First-principles data

formula  case  functional  remark  transition-state energy (relative to the separated reactants) [eV]  activation barrier (from the adsorbed state) [eV]
a-SiO₂ (4.1 OH/nm²)  reaction [C6H4N3]* + Hf(NMe2)4 → NMe2* + [C6H4N3]Hf(NMe2)3 (Hf(NMe2)4 = tetrakis(dimethylamido)hafnium) at a full inhibitor layer of benzotriazole (bound by benzotriazole + OH* → C6H4N3* + H2O; 2.1 per nm²), less one molecule per cell,, 1.45 nm² surface unit cell  HSE06-D3(BJ)//r2SCAN+rVV10  not checked against measurements; an unconfirmed saddle; one patch of a glass that a learned potential made; the reference layer relaxed to a lower form; the slab has a lower form  -0.63  0.22